Simulation summary

## ordinary bond between two Si atoms near the SiO2/Si(001) boundary in model 3, in the silicon, 1.6 Å away from interface 1
HSE results
remark: one site in one model; shallow levels aren't counted
most stable charge state over the full Si bandgap: 0.00 e